DFT results

PBEsol ΔSCF on r2SCAN+rVV10 geometries run on pristine RuAl (110) facet, O atom (in Cl3OW; bonded to W, and to Al of the surface) of reacted WOCl4 (split into Cl3OW (on Al and Ru) and Cl (on Al and Ru)), surface concentration Γ = 1.00 nm⁻² (remark: not checked against measurements; other products may be lower) finished: core-level O 1s binding-energy shift (relative to O bonded to W in gaseous WOCl4, after adding the adsorbate-free surface's work function) = -3.61 eV